According to r2SCAN+rVV10, a freestanding (010)-oriented HfO2 thin film 6 cation layers thick, cut from the ferroelectric orthorhombic Pca2_1 phase (polar axis c, 2×1 cell, bare, doped with 1 Si for Hf per 53 Å² cell, dopants in the outermost cation layer at the face with the higher vacuum level before doping) (remark: this method missed its lab check) has an energy change on moving Si from the middle of the film to this site (negative if favorable) of -1.371 eV per Si.